Q: What does DFT-r2SCAN give for K₂Tl₃InI₆ (C2) (remark: doubtful)?
A: The hole mass (harmonic mean over directions) is 0.773 m_e.

Task: estimate the BEEF-vdW result for ZrHf₂S₂Se₄ (C2) (remark: doubtful).
Answer: mean electron mass 0.58 electron masses

Task: estimate the DFT-PBEsol result for ZnS (P63mc) (+1% uniaxial strain along [1-100], other dimensions held).
Answer: lowest optical phonon at the zone centre (negative if imaginary) 17.57 cm⁻¹

Task: estimate the DFT-r2SCAN result for Lu₄SnC₂Sb (P6̄m2).
Answer: density 9.843 g/cm³, mean distance to the nearest neighbour 2.607 Å, lattice constant a 3.549 Å, lattice constant c 14.91 Å and mean distance from the Lu site to its 3 nearest neighbours 2.416 Å

Task: estimate the DFT-r2SCAN result for TiSi₃C₄ (Amm2) (+2.25% uniaxial strain along [010], other dimensions held).
Answer: computed band gap 1.74 eV

Q: What does DFT-r2SCAN give for Al4CN2O (I-42m) (remark: without LO-TO splitting)?
A: The top optical phonon is 839 cm⁻¹.

Q: What does DFT-r2SCAN give for tetragonal strontium molybdate(VI) (+4.5% biaxial strain in the (100) plane)?
A: The energy relative to the unstrained cell is 18.36 meV/atom and the mean in-plane stress, positive in tension is 4.221 GPa.

Task: estimate the DFT (LDA) result for Sr₂AlNbO₆ (strontium aluminum niobate) (Fm3̄m).
Answer: computed smallest direct gap 3.075 eV

Task: estimate the DFT-PBEsol result for Sr4Mg2Sb3As (Cm).
Answer: hole mass (harmonic mean over directions) 0.327 m_e, shear modulus (Hill average) 21.48 GPa, Young's modulus (Hill average) 53.89 GPa, highest zone-centre vibration of the computed cell 259.4 cm⁻¹, energy of mixing from Sr2MgSb2 and Sr2MgAs2 in the Cmc21 structure 3.153 meV/atom and Poisson's ratio (Hill average) 0.254

Q: What does DFT-r2SCAN give for ScRuCo₂C (P4/mmm) (+2% biaxial strain in the (001) plane, other dimensions held)?
A: The density of states within about 0.2 eV of the Fermi level is 0.385 states/eV per atom, the spin polarisation near the Fermi level is -7.62 %, the largest spin moment on one atom is 1.163 μB, the energy relative to the unstrained cell is 13.08 meV/atom and the mean in-plane stress, positive in tension is 8.531 GPa.

Task: estimate the DFT-r2SCAN result for Ba₂HfTaO₆ (Fm3̄m).
Answer: density of states within about 0.2 eV of the Fermi level 0.203 states/eV per atom

Q: What does HSEsol+SOC give for V₂Al (I4/mmm)?
A: The density of states within about 0.2 eV of the Fermi level is 0.481 states/eV per atom and the mean Fermi velocity is 4.642 10⁵ m/s.

Task: estimate the DFT-HSE06 result for RbNaMg2Sb2 (P4mm).
Answer: computed band gap 1.50 eV

Task: estimate the PBEsol+SOC result for LaMnFePb2 (I-4m2) (remark: not the ground state).
Answer: net moment 1.26 μB per atom

Q: What does DFT-HSE06 give for La₃Ni₂O₆ (La-326) (I4/mmm)?
A: The computed band gap is 0.00 eV.

Q: What does DD-r2SCANH give for Ga₂Al₂TeSe₅ (Cm)?
A: The computed band gap is 2.17 eV.

Task: estimate the DFT (LDA) result for TiAl3-type TaNi₃ (remark: without LO-TO splitting).
Answer: top optical phonon 269 cm⁻¹

Q: What does AM05 give for Ca₂FeWO₆ (Fm3̄m)?
A: The computed band gap is 0.00 eV.

Task: estimate the optPBE-vdW result for BeSnPAs (I2₁2₁2₁).
Answer: volume 21.7 Å³ per atom

Task: estimate the SCAN+rVV10 result for NbMoS3Se (P3m1) (-1.5% uniaxial strain along [11-20]).
Answer: volume 19.2 Å³ per atom

Task: estimate the r2SCAN+SOC result for Cu₆AlGe (P6̄m2).
Answer: volume 12.2 Å³ per atom

Q: What does vdW-DF3-opt1 give for Ba₂ScAgO₄ (P4/mmm)?
A: The elastic constant C13 is 45.79 GPa, the elastic constant C33 is 199.3 GPa, the elastic constant C44 is 13.78 GPa and the Poisson's ratio (Hill average) is 0.333.

Q: What does optB88-vdW give for NbPd6Sb (P4/mmm)?
A: The density of states within about 0.2 eV of the Fermi level is 0.662 states/eV per atom.

Task: estimate the DFT-HSE06 result for V₂N (divanadium nitride) (Pnnm).
Answer: lowest optical phonon at the zone centre (negative if imaginary) 210.7 cm⁻¹

Q: What does DFT-HSE06 give for ScCu2YO4 (P-3m1) (on the lattice of ScCu2InO4)?
A: The computed smallest direct gap is 3.781 eV.

Q: What does rev-vdW-DF2 give for MgB₂GeN₄ (I4̄2m) (-2.4% uniaxial strain along [100])?
A: The volume is 8.5 Å³ per atom.

Q: What does DFT-r2SCAN give for Pb₂Ge₃ (C2/m)?
A: The mean distance from the Pb site to its 4 nearest neighbours is 2.825 Å.

Task: estimate the PET-OMat-S (machine-learned potential) result for TiRuGa (P6̄2m) (remark: without LO-TO splitting).
Answer: top optical phonon 303 cm⁻¹

Q: What does DFT-r2SCAN give for Cu₂SiSe₂Te (Imm2) (on the lattice of Cu2GeSe2Te)?
A: The computed smallest direct gap is 0.386 eV.

Task: estimate the DFT-PBEsol result for Zr₃Hf₂NbN₆ (P3m1) (on the lattice of Zr3Ti2NbN6).
Answer: density of states within about 0.4 eV of the Fermi level 0.316 states/eV per atom

Q: What does rVV10 give for LiRhF₄ (Cmmm)?
A: The energy of formation is -2.15 eV per atom.

Task: estimate the DFT (LDA) result for Si₂Ge₃C (Imm2).
Answer: volume 17.2 Å³ per atom